Calculated properties

compound; space group; method; cell volume per atom [Å³/atom]
Nb2Cu; P4/mmm; PW91; 18.2